Simulation summary

We ran r²SCAN+rVV10 on rev-vdW-DF2 geometries on an ordered monolayer of the thiol C11H25NS (R-SH → RS* + H*, R = 11-aminoundecyl, H* on a surface anion) on bare monoclinic HfO₂(001) substrate (2.53 × 10¹⁴ molecules/cm², 2 per cell) (remark: not checked against measurements; the surface may rebuild to a lower form) and found that its monolayer formation energy per molecule from the uncoated substrate and the vapor (negative values favorable) is -2.68 eV.
When an ordered monolayer of the phosphonic acid C6H2F5O3P (R-PO(OH)2 → RPO3H* + H*, R = pentafluorophenyl, H* on a surface anion) on Al₂O₃(0001) (α phase, clean surface) (3.41 × 10¹⁴ molecules/cm², 2 per cell) is calculated with rev-vdW-DF2 (remark: not checked against measurements; protons moved, so the layer isn't quite the equation's product; includes a rearrangement of the surface), the monolayer formation energy per molecule from the uncoated substrate and the vapor (negative values favorable) is -4.04 eV and the area-normalised energy of reaction between the uncoated substrate and the vapour (negative when exothermic) is -13.8 eV/nm².
We ran rev-vdW-DF2 on an ordered monolayer of the carboxylic acid C12H24O3 (R-COOH → RCOO* + H*, R = 11-hydroxyundecyl, H* on a surface anion) on bare monoclinic ZrO₂(-111) substrate (4.51 × 10¹⁴ molecules/cm², 2 per cell) (remark: not checked against measurements) and found that its monolayer formation energy per molecule from the uncoated substrate and the vapor (negative values favorable) is -2.88 eV and its area-normalised energy of reaction between the uncoated substrate and the vapour (negative when exothermic) is -13.0 eV/nm².
When an ordered monolayer of the phosphonic acid C11H26NO3P (R-PO(OH)2 → RPO3H* + ½ H2, R = 11-aminoundecyl) on unmodified gold (111) (4.58 × 10¹⁴ molecules/cm², 1 per cell) is calculated with rev-vdW-DF2 (remark: not checked against measurements; without the herringbone reconstruction), the monolayer formation energy per molecule from the uncoated substrate and the vapor (negative values favorable) is -1.40 eV, the area-normalised energy of reaction between the uncoated substrate and the vapour (negative when exothermic) is -6.4 eV/nm² and the work function of the surface without the monolayer is 5.44 eV.
When an ordered monolayer of the thiol C11H22S (R-SH → RS* + ½ H2, R = undec-10-enyl) on unmodified silver (111) (3.97 × 10¹⁴ molecules/cm², 2 per cell) is calculated with BEEF-vdW on rev-vdW-DF2 geometries (remark: not checked against measurements; without the metal adatoms that real thiolates bind), the monolayer formation energy per molecule from the uncoated substrate and the vapor (negative values favorable) is -0.96 eV.
When an ordered monolayer of the phosphonic acid C2H7O3P (R-PO(OH)2 → RPO3H* + H*, R = ethyl, H* on a surface anion) on bare rutile SnO₂(110) (4.66 × 10¹⁴ molecules/cm², 2 per cell) is calculated with r²SCAN+rVV10 on rev-vdW-DF2 geometries (remark: not checked against measurements; sensitive to the slab's thickness; not every molecule is bonded to the surface), the monolayer formation energy per molecule from the uncoated substrate and the vapor (negative values favorable) is -2.98 eV.
We ran BEEF-vdW on rev-vdW-DF2 geometries on an ordered monolayer of the thiol C8H18S (R-SH → RS* + ½ H2, R = octyl) on bare Re(0001) (3.81 molecules per nm², 1 per cell) (remark: not checked against measurements) and found that its monolayer formation energy per molecule from the uncoated substrate and the vapor (negative values favorable) is -2.22 eV and its work function of the surface without the monolayer is 5.24 eV.
We ran optB88-vdW on rev-vdW-DF2 geometries on an ordered monolayer of the carboxylic acid C7H5F9O2 (R-COOH → RCOO* + ½ H2, R = 1H,1H,2H,2H-perfluorohexyl) on unmodified molybdenum (110) (2.38 × 10¹⁴ molecules/cm², 1 per cell) (remark: not checked against measurements; a carboxylate has bent over, and binds through its carbon too) and found that its monolayer formation energy per molecule from the uncoated substrate and the vapor (negative values favorable) is -3.05 eV.
When an ordered monolayer of the phosphonic acid C4H11O3P (R-PO(OH)2 → RPO3H* + ½ H2, R = butyl) on unmodified rhodium (111) (4.02 × 10¹⁴ molecules/cm², 1 per cell) is calculated with r²SCAN+rVV10 on rev-vdW-DF2 geometries (remark: not checked against measurements), the monolayer formation energy per molecule from the uncoated substrate and the vapor (negative values favorable) is -2.04 eV and the work function of the surface without the monolayer is 5.25 eV.
We ran rev-vdW-DF2 on an ordered monolayer of the carboxylic acid C11H5F17O2 (R-COOH → RCOO* + H*, R = 1H,1H,2H,2H-perfluorodecyl, H* on a surface anion) on clean β-Ga₂O₃ (010) surface (2.91 × 10¹⁴ molecules/cm², 2 per cell) (remark: not checked against measurements; the uncoated surface has a lower, rebuilt form) and found that its monolayer formation energy per molecule from the uncoated substrate and the vapor (negative values favorable) is -3.19 eV and its area-normalised energy of reaction between the uncoated substrate and the vapour (negative when exothermic) is -9.3 eV/nm².
When an ordered monolayer of the phosphonic acid C4H11O3P (R-PO(OH)2 → RPO3H* + ½ H2, R = butyl) on unfunctionalized TiC(100) (3.06 × 10¹⁴ molecules/cm², 2 per cell) is calculated with rev-vdW-DF2 (remark: not checked against measurements), the monolayer formation energy per molecule from the uncoated substrate and the vapor (negative values favorable) is -2.02 eV, the area-normalised energy of reaction between the uncoated substrate and the vapour (negative when exothermic) is -6.2 eV/nm² and the work function of the surface without the monolayer is 4.69 eV.
When an ordered monolayer of the amine C10H6F17N (R-NH2 → RNH2*, R = 1H,1H,2H,2H-perfluorodecyl) on unmodified iridium (111) (3.14 × 10¹⁴ molecules/cm², 2 per cell) is calculated with BEEF-vdW on rev-vdW-DF2 geometries (remark: not checked against measurements; a thicker slab probably binds a little more strongly), the monolayer formation energy per molecule from the uncoated substrate and the vapor (negative values favorable) is -1.65 eV.
We ran BEEF-vdW on rev-vdW-DF2 geometries on an ordered monolayer of the carboxylic acid C7H5F9O2 (R-COOH → RCOO* + ½ H2, R = 1H,1H,2H,2H-perfluorohexyl) on unmodified platinum (111) (2.5 × 10¹⁴ molecules/cm², 1 per cell) (remark: not checked against measurements) and found that its monolayer formation energy per molecule from the uncoated substrate and the vapor (negative values favorable) is -0.37 eV and its work function of the surface without the monolayer is 5.91 eV.
When an ordered monolayer of the phosphonic acid C6H7O3P (R-PO(OH)2 → RPO3* + H2, R = phenyl) on unmodified aluminum (111) (3.63 × 10¹⁴ molecules/cm², 1 per cell) is calculated with r²SCAN+rVV10 on rev-vdW-DF2 geometries (remark: not checked against measurements; a thicker slab binds a little more weakly), the monolayer formation energy per molecule from the uncoated substrate and the vapor (negative values favorable) is -3.64 eV.
We ran BEEF-vdW on rev-vdW-DF2 geometries on an ordered monolayer of the amine C10H6F17N (R-NH2 → RNH2*, R = 1H,1H,2H,2H-perfluorodecyl) on unfunctionalized AlN(10-10) (3.24 × 10¹⁴ molecules/cm², 1 per cell) (remark: not checked against measurements; protons moved, so the layer isn't quite the equation's product) and found that its monolayer formation energy per molecule from the uncoated substrate and the vapor (negative values favorable) is -3.19 eV.
When an ordered monolayer of the sulfonic acid C4H10O3S (R-SO3H → RSO3* + H*, R = butyl, H* on a surface anion) on bare tetragonal SrTiO3(001), TiO2-ended (2.2 molecules per nm², 2 per cell) is calculated with rev-vdW-DF2 (remark: not checked against measurements), the monolayer formation energy per molecule from the uncoated substrate and the vapor (negative values favorable) is -2.96 eV and the area-normalised energy of reaction between the uncoated substrate and the vapour (negative when exothermic) is -6.5 eV/nm².
When an ordered monolayer of the sulfonic acid C6H6O3S (R-SO3H → RSO3* + H*, R = phenyl, H* on a surface anion) on bare rutile TiO₂(110) (2.61 × 10¹⁴ molecules/cm², 1 per cell) is calculated with optB88-vdW on rev-vdW-DF2 geometries (remark: not checked against measurements; sensitive to the slab's thickness), the monolayer formation energy per molecule from the uncoated substrate and the vapor (negative values favorable) is -2.73 eV.
When an ordered monolayer of the amine C4H11N (R-NH2 → RNH2*, R = butyl) on unmodified copper (110) (3.72 × 10¹⁴ molecules/cm², 1 per cell) is calculated with BEEF-vdW on rev-vdW-DF2 geometries (remark: not checked against measurements; a thicker slab binds a little more weakly), the monolayer formation energy per molecule from the uncoated substrate and the vapor (negative values favorable) is -0.72 eV.
We ran BEEF-vdW on rev-vdW-DF2 geometries on an ordered monolayer of the thiol C12H10S (R-SH → RS* + ½ H2, R = biphenyl-4-yl) on bare Ni(111) (4.81 molecules per nm², 2 per cell) (remark: not checked against measurements) and found that its monolayer formation energy per molecule from the uncoated substrate and the vapor (negative values favorable) is -1.52 eV and its work function of the surface without the monolayer is 5.27 eV.
We ran r²SCAN+rVV10 on rev-vdW-DF2 geometries on an ordered monolayer of the sulfonic acid C10H5F17O3S (R-SO3H → RSO3* + H*, R = 1H,1H,2H,2H-perfluorodecyl, H* on a surface anion) on bare wurtzite ZnO(10-10) (1.99 molecules per nm², 1 per cell) (remark: not checked against measurements) and found that its monolayer formation energy per molecule from the uncoated substrate and the vapor (negative values favorable) is -3.78 eV.
We ran r²SCAN+rVV10 on rev-vdW-DF2 geometries on an ordered monolayer of the thiol C18H38S (R-SH → RS* + ½ H2, R = octadecyl) on unmodified cobalt (0001) (3.81 × 10¹⁴ molecules/cm², 1 per cell) (remark: not checked against measurements) and found that its monolayer formation energy per molecule from the uncoated substrate and the vapor (negative values favorable) is -3.21 eV and its work function of the surface without the monolayer is 5.11 eV.
When an ordered monolayer of the carboxylic acid C13H26O2 (R-COOH → RCOO* + H*, R = dodecyl, H* on a surface anion) on unfunctionalized RuO₂(110) (5.1 × 10¹⁴ molecules/cm², 2 per cell) is calculated with optB88-vdW on rev-vdW-DF2 geometries (remark: not checked against measurements; r2SCAN+rVV10's magnetism here may be an artefact; not every molecule is bonded to the surface; protons moved, so the layer isn't quite the equation's product; without spin, though the layer may be magnetic), the monolayer formation energy per molecule from the uncoated substrate and the vapor (negative values favorable) is -3.26 eV.
When an ordered monolayer of the alkyne C10H18 (R-C≡CH → RCC* + ½ H2, R = octyl) on unfunctionalized RuAl(110) (5.32 × 10¹⁴ molecules/cm², 2 per cell) is calculated with r²SCAN+rVV10 on rev-vdW-DF2 geometries (remark: not checked against measurements; r2SCAN+rVV10's magnetism here may be an artefact), the monolayer formation energy per molecule from the uncoated substrate and the vapor (negative values favorable) is -2.87 eV and the work function of the surface without the monolayer is 4.81 eV.
We ran BEEF-vdW on rev-vdW-DF2 geometries on an ordered monolayer of the alcohol C10H5F17O (R-OH → RO* + ½ H2, R = 1H,1H,2H,2H-perfluorodecyl) on bare TiN(100) (3.74 molecules per nm², 2 per cell) (remark: not checked against measurements) and found that its monolayer formation energy per molecule from the uncoated substrate and the vapor (negative values favorable) is -2.05 eV and its work function of the surface without the monolayer is 3.14 eV.
We ran optB88-vdW on rev-vdW-DF2 geometries on an ordered monolayer of the carboxylic acid C13H23F3O2 (R-COOH → RCOO* + ½ H2, R = 12,12,12-trifluorododecyl) on unmodified tantalum (110) (3.72 × 10¹⁴ molecules/cm², 2 per cell) (remark: not checked against measurements; a carboxylate has bent over, and binds through its carbon too) and found that its monolayer formation energy per molecule from the uncoated substrate and the vapor (negative values favorable) is -4.92 eV.
When an ordered monolayer of the carboxylic acid C7H6O2 (R-COOH → RCOO* + ½ H2, R = phenyl) on bare Nb(110) (4.34 molecules per nm², 2 per cell) is calculated with r²SCAN+rVV10 on rev-vdW-DF2 geometries (remark: not checked against measurements; a carboxylate has bent over, and binds through its carbon too), the monolayer formation energy per molecule from the uncoated substrate and the vapor (negative values favorable) is -3.74 eV.
We ran optB88-vdW on rev-vdW-DF2 geometries on an ordered monolayer of the thiol C18H38S (R-SH → RS* + ½ H2, R = octadecyl) on bare WC(0001), ending in W (3.9 × 10¹⁴ molecules/cm², 2 per cell) (remark: not checked against measurements) and found that its monolayer formation energy per molecule from the uncoated substrate and the vapor (negative values favorable) is -4.56 eV.
We ran BEEF-vdW on rev-vdW-DF2 geometries on an ordered monolayer of the thiol C6H6S (R-SH → RS* + ½ H2, R = phenyl) on unmodified titanium (0001) (3.37 × 10¹⁴ molecules/cm², 1 per cell) (remark: not checked against measurements; r2SCAN+rVV10's magnetism here may be an artefact; a ring has leant over, and binds through its carbons; without spin, though the layer may be magnetic) and found that its monolayer formation energy per molecule from the uncoated substrate and the vapor (negative values favorable) is -2.83 eV.
We ran rev-vdW-DF2 on an ordered monolayer of the sulfonic acid C10H5F17O3S (R-SO3H → RSO3* + H*, R = 1H,1H,2H,2H-perfluorodecyl, H* on a surface anion) on unfunctionalized MgO(100) (3.25 × 10¹⁴ molecules/cm², 2 per cell) (remark: not checked against measurements) and found that its monolayer formation energy per molecule from the uncoated substrate and the vapor (negative values favorable) is -2.69 eV and its area-normalised energy of reaction between the uncoated substrate and the vapour (negative when exothermic) is -8.7 eV/nm².
We ran optB88-vdW on rev-vdW-DF2 geometries on an ordered monolayer of the sulfonic acid C12H26O3S (R-SO3H → RSO3* + H*, R = dodecyl, H* on a surface anion) on bare hexagonal La2O3(0001) (3.74 molecules per nm², 2 per cell) (remark: not checked against measurements; includes a rearrangement of the surface) and found that its monolayer formation energy per molecule from the uncoated substrate and the vapor (negative values favorable) is -4.26 eV.
We ran BEEF-vdW on rev-vdW-DF2 geometries on an ordered monolayer of the phosphonic acid C6H6F9O3P (R-PO(OH)2 → RPO3H* + H*, R = 1H,1H,2H,2H-perfluorohexyl, H* on a surface anion) on unfunctionalized GaN(10-10) (2.03 × 10¹⁴ molecules/cm², 1 per cell) (remark: not checked against measurements; protons moved, so the layer isn't quite the equation's product) and found that its monolayer formation energy per molecule from the uncoated substrate and the vapor (negative values favorable) is -5.30 eV.